* Ga5AlAsSb5 (Pm), Sn substituting for Ga (site 5 of 5), 1 in 20: r2SCAN+SOC (remark: doubtful: it includes the strain energy of another functional's geometry) substitution energy 0.8 eV
* Ge1 Mg2 O6 Sn3 (No. 8): r2SCANh (remark: doubtful: it includes the strain energy of another functional's geometry) energy of mixing from MgSn2O3 and MgGe2O3 in the C2/m structure -2.110 meV/atom
* Sc4HfAl2 (R-3m), (11-20) surface, 9.6 Å film: HISS (remark: doubtful: it includes the strain energy of another functional's geometry) surface energy 1.4 J/m2
* BeHg2Te3 (Cmc21), (100) surface, 6.5 Å film: HSE06 hybrid DFT surface energy 0.1 J/m2
* rhombohedral BiFeO3 (R3c), Cl substituting for O, 1 in 18: HSE06 hybrid DFT calculated widest gap near the Fermi level 0.986 eV, calculated gap between filled and empty levels 0.534 eV, net spin moment of the cell 1 μB, largest spin moment on one atom 4.054 μB
* Co1 Mo1 Rh1 Ta1 (No. 69): GAM volume 14 Å³/atom
* LaNi2Al3 (P6/mmm), neutral Al vacancy, 36-atom cell: r2SCAN meta-GGA mean outward shift of the defect site's first shell of neighbours 0.048 Å, largest shift of a host atom 0.152 Å
* rock-salt HfN (Fm-3m), Pd substituting for Hf, 1 in 16: r2SCAN+SOC (remark: doubtful: it includes the strain energy of another functional's geometry) substitution energy 3.9 eV
* Mg1 Pb7 S4 Se4 (No. 8): DFT (PBEsol) volume 26 Å³/atom
* Al7P4As3 (P1), neutral As-on-P antisite (site 1 of 2), 28-atom cell: DFT-LDA calculated widest gap near the Fermi level 1.335 eV, calculated gap between filled and empty levels 1.335 eV
* Al3 Co2 Hf3 Rh1 (No. 157), neutral Hf-site vacancy (VHf), 27-atom cell: vdW-DF3-opt2 density of states within about 0.4 eV of the Fermi level 0.695 states/eV per atom
* Hf5 S8 Se2 (No. 156), P substitutional on S (PS) (site 6 of 8), 1 in 24: r2SCAN+D3(BJ) lattice constant a 3.654 Å, lattice constant c 29.53 Å, mean distance from the doped site to its 3 nearest neighbours 2.534 Å, change in volume per atom -0.663 %